First-principles data

| crystal | space group | system | method | maximum n-type thermoelectric figure of merit at 900 K (κ_L scaled from 300 K) |
|---|---|---|---|---|
| HgZnSe2 | I-42d | - | derived from AMSET without the carriers' screening of phonons (r2SCAN's bands fitted to HSE06's, with spin-orbit coupling), and from the phonons' Boltzmann equation (r2SCAN) | 0.73 |
| trigonal ordered Mg3As1.5P0.5 | P-3m1, #164 | temperature: 300 | derived from AMSET without the carriers' screening of phonons (r2SCAN's bands fitted to HSE06's, with spin-orbit coupling), and from the phonons' Boltzmann equation (r2SCAN+rVV10) | 1.89 |
| LiMoO2 | P-1 | - | derived from AMSET without the carriers' screening of phonons (r2SCAN's bands fitted to HSE06's, with spin-orbit coupling), and from the phonons' Boltzmann equation (r2SCAN) | 0.4 |